First-principles data

Formula & Symmetry & Case & Method & Remark & Maximum site-projected spin moment [μB] \\
\hline
CrCoY$_2$O$_6$ & R-3 & - & HSE & - & 2.518 \\
MnCoF6 & R-3 & - & WC & - & 2.801 \\
CuFeAg$_2$P$_2$O$_8$ & P-4 & - & PBEsol+U & - & 3.746 \\
MnTlAgTe$_2$ & F222 & at 1 GPa & r²SCAN & - & 4.255 \\
InU & P4/mmm & - & optB88-vdW & doubtful & 1.623 \\
RhMgF$_6$ & R-3 & - & mBEEF & - & 0.737 \\
IrMn & P4/mmm & +1.2% shear strain between [110] and [001] & r²SCAN & doubtful: the result may have an error that comes from the set-up or the analysis & 3.449 \\
PtMnO$_4$ & C2/m & - & HSE & - & 3.114 \\